Calculated properties

Al$_2$CoTi$_2$ [I4mm]
functional: GAM
density of states within about 0.4 eV of the Fermi level: 0.898 states/eV per atom